Simulation summary

Q: What does r²SCAN+rVV10 give for LaAsO4 (I4_1/amd)?
A: The volume is 14.8 Å³ per atom.

Task: estimate the DFT (PBEsol) result for MoNi2Al (P4/mmm).
Answer: elastic Debye temperature 503.5 K

Q: What does DFT (PBEsol) give for In2GaAsSb2 (P3m1) (-0.75% equibiaxial strain in (0001))?
A: The volume is 30.1 Å³ per atom.

Q: What does DD-r²SCANH give for BaAu2SiTe3Se (P1) (+0.8% uniaxial strain along [100])?
A: The calculated smallest direct gap is 1.721 eV.

Task: estimate the DFT (PBEsol) result for Sr6AlFeO2 (Fm-3m) (-0.5% [111] uniaxial strain) (remark: without LO-TO splitting).
Answer: top optical phonon 303 cm⁻¹

Task: estimate the DFT (PBEsol) result for SrPd3Au2 (P6/mmm).
Answer: elastic constant C33 254.0 GPa, elastic constant C44 49.04 GPa, Drude plasma energy (mean over directions) 4.197 eV, Drude plasma energy (in the basal plane) 3.586 eV, Drude plasma energy (along c) 5.209 eV and resistivity times mean free path, ρλ (mean over directions) 15.17 10⁻¹⁶ Ω m²

Q: What does DFT (PBEsol) give for AlBP2 (P-4m2) (-1% [110] uniaxial strain)?
A: The volume is 15.6 Å³ per atom.

Task: estimate the SOGGA result for B2AsSb (R3m) (+3% [1-100] uniaxial strain).
Answer: volume 16.0 Å³ per atom

Task: estimate the DFT (PBEsol) result for AlB2-type VB2.
Answer: resistivity from phonons at 300 K (in the basal plane) 8.194 μΩ cm, resistivity from phonons at 300 K (along c) 6.163 μΩ cm, electron-phonon coupling constant λ 0.299 and electrons' mean free path at 300 K 10.10 nm
In the lab, VB2 (P6/mmm) shows a resistivity of 16 μΩ cm and a resistivity of 23 μΩ cm (298 K).

Task: estimate the HSE12s result for Cs2PbCl2At2 (I4/mmm) (pressurized to 1.5 GPa) (remark: without LO-TO splitting).
Answer: top optical phonon 147 cm⁻¹

Task: estimate the r2SCAN meta-GGA result for TiCoNiAl3 (I4/mmm).
Answer: energy of formation -0.56 eV per atom

Task: estimate the MACE-MPA-0 (machine-learned potential) result for CdHgSTe (R3m) (-1.2% equibiaxial strain in (10-10)).
Answer: energy relative to the unstrained cell 1.746 meV/atom and mean in-plane stress, positive in tension -0.734 GPa

Q: What does rVV10 give for ZrMn2S6 (P-3m1)?
A: The volume is 19.7 Å³ per atom.

Task: estimate the HISS result for Au2AgZn (P4/mmm) (pressurized to 6 GPa) (remark: without LO-TO splitting).
Answer: top optical phonon 187 cm⁻¹

Q: What does DFT (PBEsol) give for Lu5In (P4/mmm) (using the Y5In cell parameters)?
A: The lowest optical phonon at the zone centre (negative if imaginary) is 42.12 cm⁻¹.

Task: estimate the r2SCAN meta-GGA result for Ti2SiC (P4/mmm).
Answer: density of states within about 0.4 eV of the Fermi level 0.211 states/eV per atom and highest zone-centre vibration of the computed cell 540.9 cm⁻¹